Simulation summary

CHfSiO6 in P1, +3% biaxial strain in the (100) plane
functional: DFT (PBEsol)
remark: doubtful
directional harmonic mean hole mass ⟨1/mh*⟩⁻¹: 2.460 m0

orthorhombic SnS in Pnma
functional: rev-vdW-DF2
directional harmonic mean hole mass ⟨1/mh*⟩⁻¹: 0.287 m0
experiment: hole mass = 0.95 m_e (orthorhombic, density-of-states)

ordered WSe1.5Te0.5 in P3m1, at 2 GPa
functional: mBJ
directional harmonic mean hole mass ⟨1/mh*⟩⁻¹: 0.899 m0

Y2SiWO8 in I-4
functional: SCAN
remark: doubtful
directional harmonic mean hole mass ⟨1/mh*⟩⁻¹: 3.711 m0